r2SCAN+rVV10 gives the reaction MoO2Cl2 → MoO2Cl2* (between the inhibitors) at a full inhibitor layer of butylsilane (bound by SiH3(nBu) → SiC4H11* + ½ H2; 5.6 per nm²) on clean TiN(100) surface (slab cell with a surface area of 1.78 nm²) (remark: not checked against measurements; the reference layer relaxed to a lower form; the top may be a constrained point on the way into the layer) a transition-state energy relative to the separated reactants of 2.66 eV and an activation barrier from the adsorbed state of 2.96 eV. transition-state theory on optB88-vdW//r2SCAN+rVV10 gives tetrakis(dimethylamido)hafnium adsorbed on a full inhibitor layer of (3-aminopropyl)triethoxysilane (bound by APTES + H* → SiC7H18NO2* + C2H6O; 1.7 per nm²), less one molecule per cell, on amorphous HfO₂ with 6.7 OH/nm² (1.19 nm² periodic slab, gas held at 10 Pa) (remark: not checked against measurements; one patch of a glass that a learned potential made; the reference layer relaxed to a lower form; with estimated vibrations) a base-10 logarithm of the equilibrium fractional coverage of the intact adsorbate at 250 °C, without reactions of -2.8. transition-state theory on optB88-vdW//r2SCAN+rVV10 gives (cyclopentadienyl)tris(dimethylamido)hafnium adsorbed on a full inhibitor layer of octylphosphonic acid (bound by OctPO3H2 → PC8H18O3* + ½ H2; 5.4 per nm²) on bare Cu(111) (1.48 nm² cell) (remark: not checked against measurements; with estimated vibrations) a log10 of the molecular desorption rate constant in s⁻¹ at 150 °C of 11.2 and a log10 of the molecular desorption rate constant in s⁻¹ at 250 °C of 12.7. optB88-vdW//r2SCAN+rVV10 predicts that the reaction Hf(NMe2)4 → C8H23HfN4* + H* (by C-H scission; Hf(NMe2)4 = tetrakis(dimethylamido)hafnium) at a full inhibitor layer of phenol (bound by phenol → C6H5O* + ½ H2; 2.7 per nm²) on bare W(110) (1.48 nm² cell) (remark: not checked against measurements; a product has no bond to the surface, and might desorb) has an E(adsorbed products) − E(separated reactants) of -0.48 eV. r2SCAN+rVV10 gives the reaction O-H* + Y(MeCp)3 → O-Y(MeCp)2* + MeCpH (Y(MeCp)3 = tris(methylcyclopentadienyl)yttrium) on amorphous SiO₂ with 4.1 OH/nm² (slab cell with a surface area of 1.45 nm²) (remark: one patch of a glass that a learned potential made; the slab has a lower form) a d_TS(H–C) of the bond formed in the reaction of 1.40 Å, a d_TS(Y–O) of the bond formed in the reaction of 2.34 Å, a d_TS(O–H) of the bond cleaved in the reaction of 1.23 Å, a smallest of the 5 scissile yttrium–carbon bond distances at the transition state of 2.76 Å, a longest yttrium–carbon distance in the transition state among the 5 such bonds broken in the reaction of 3.17 Å and a lower bound on the saddle-point imaginary frequency of 1019 cm-1. transition-state theory on rev-vdW-DF2//r2SCAN+rVV10 gives the reaction HfCp(NMe2)3 → Hf(C5H5)(NMe2)2* + NMe2* (HfCp(NMe2)3 = (cyclopentadienyl)tris(dimethylamido)hafnium) at a full inhibitor layer of (dimethylamino)dimethyl(octyl)silane (bound by SiMe2(nOct)(NMe2) → SiC12H28N* + ½ H2; 1.9 per nm²), less one molecule per cell, on clean Ru(0001) (1.57 nm² periodic slab, gas held at 10 Pa) (remark: not checked against measurements; the inhibitors move aside, over an unknown barrier; the product can fall back, so it assumes a further step that takes 1 s; the reference layer relaxed to a lower form; with estimated vibrations) a log10 of the net turnover frequency in s⁻¹ at 150 °C, neglecting competing reactions of -20.8, a log10 of the net turnover frequency in s⁻¹ at 250 °C, neglecting competing reactions of -20.7 and a log10 of the net turnover frequency in s⁻¹ at 350 °C, neglecting competing reactions of -20.7.